First-principles data

revPBE run on orthorhombic RuFe5Pt2 [Cmmm] finished: density of states within about 0.2 eV of the Fermi level = 1.303 states/eV per atom, spin polarisation near the Fermi level = -13.93 %, largest spin moment on one atom = 2.828 μB
LAK run on cubic Co2RuSi [Fm-3m] finished: computed band gap = 0.00 eV
HSE run on orthorhombic ordered Ge0.5Si0.5O2 [Pmmm] finished: computed smallest direct gap = 5.067 eV
LDA run on VZrSe4, atomically thin sheet, biaxially strained in plane by +1.2% finished: computed band gap = 0.00 eV
rigid-ion Morse (force field) run on monoclinic Ba2SrTi3O9 [Pm], +2.4% isotropic strain within the (001) plane (remark: doubtful) finished: energy relative to the unstrained cell = 9.271 meV/atom, mean in-plane stress, positive in tension = 4.787 GPa
GGA-PBE run on Ge2BiSbTe5 [P1], P1 order with 67% unlike pairs (remark: doubtful: the gap is so narrow that the bands may be crossed or inverted) finished: computed band gap = 0.10 eV
GGA-PBEsol run on monoclinic Hf2CuAl3 [Cm], -2% isotropic strain within the (001) plane finished: longest distance from Al to its first shell of neighbours = 2.960 Å, strain normal to the (001) plane = 1.486 %
LDA run on BiSb3S6, atomically thin sheet finished: ionization energy = 6.08 eV
GGA-PBEsol run on monoclinic CoNi2Cu [C2/m], ε_biax = +2% in the (001) plane, all other strains zero finished: net magnetic moment = 0.69 μB/atom
MACE-MPA-0 (machine-learned potential) run on trigonal lithium metaaluminate [P3m1] finished: formation energy = -2.62 eV/atom; vs expt.: LiAlO2 (phase not stated): formation enthalpy -1189.6 kJ/mol, or -3.0823 eV/atom (298 K)
GGA-PBEsol run on cubic MnRuPtGa [F-43m] finished: net magnetic moment = 1.01 μB/atom
GGA-PBE run on monoclinic RhAgCu4 [Cm] finished: density = 9.601 g/cm³, mean distance to the nearest neighbour = 2.582 Å, lattice constant a = 8.459 Å, lattice constant b = 3.772 Å, lattice constant c = 5.330 Å, β of the conventional cell = 109.0 °
GGA-PBE run on monoclinic WSeO6 [P2_1] finished: computed smallest direct gap = 1.268 eV
GGA-PBE run on 4H-silicon, +1% isotropic strain within the (11-20) plane finished: mean electron effective mass = 0.32 m_e; vs expt.: unstrained Si (phase not stated): electron mass 0.19 m_e (light electrons (smaller of two masses))
GGA-PBEsol run on orthorhombic Hf2W [Cmmm], uniaxially strained by -1.2% along [010] finished: density of states within about 0.2 eV of the Fermi level = 1.300 states/eV per atom, energy relative to the unstrained cell = 1.457 meV/atom, uniaxial stress, positive in tension = -1.973 GPa
GGA-PBEsol run on cubic perovskite lanthanum aluminum oxide, -0.5% isotropic strain within the (001) plane finished: energy relative to the unstrained cell = 0.714 meV/atom, mean in-plane stress, positive in tension = -2.069 GPa
LDA run on Sn2AsI [Pmc21] finished: density of states within about 0.2 eV of the Fermi level = 0.215 states/eV per atom
GGA-PBEsol run on Ga2Al2N3As [Pm], -1% uniaxial strain along [100] finished: volume = 13.3 Å³/atom
r²SCAN run on cubic scandium mononitride [Fm-3m], fixed InN cell finished: Poisson's ratio (Hill average) = 0.153, longitudinal speed of sound in a polycrystal = 8.845 km/s, transverse speed of sound in a polycrystal = 5.663 km/s, elastic Debye temperature = 794.5 K; vs expt.: unstrained ScN (Fm-3m): Debye temperature 721 K
GGA-PBE run on Cd3Zn3S5Te [P3m1] (remark: doubtful: the gap is so narrow that the bands may be inverted) finished: hole mass (harmonic mean over directions) = 0.236 m_e
PET-OMat-S (machine-learned potential) run on monoclinic HfNbGe2Si2 [C2], uniaxially strained by +0.5% along [010] finished: energy relative to the unstrained cell = 0.247 meV/atom, uniaxial stress, positive in tension = 0.963 GPa
PET-MAD-S 1.6 (machine-learned potential) run on Zr2Nb2Si3Ge [Pm] finished: formation energy = -0.76 eV/atom
WC run on tetragonal CoAgAl2 [P4/mmm], -2% isotropic strain within the (001) plane finished: density of states within about 0.2 eV of the Fermi level = 0.353 states/eV per atom, spin polarisation near the Fermi level = 19.76 %, largest spin moment on one atom = 0.457 μB
rSCAN run on hexagonal ordered W0.75Mo0.25Te2 [P-6m2] (remark: doubtful) finished: hole mass (harmonic mean over directions) = 0.514 m_e